Crystal & System & Method & Remark & Quadrupole coupling C_Q of ¹⁷O [MHz] \\
\hline
InGaZnO$_{4}$ in a low-density amorphous state at 5.24 g/cm³ & O atom (bonded to 2 In, 1 Ga and 1 Zn; 3.05 Å from the defect) at an O vacancy holding one H (charge -1; as H on metal; the missing O was bonded to 2 Ga and 1 Zn; nearest metals Ga at 1.4 Å, Ga at 1.4 Å, Zn at 1.9 Å, Ga at 3.8 Å and In at 3.8 Å) & HSE06 on r2SCAN geometries & such values missed their lab check; a learned potential made the glass; metals trap two of the electrons, and in HSE06 such forms are almost never as stable as charge +1 & -2.77 \\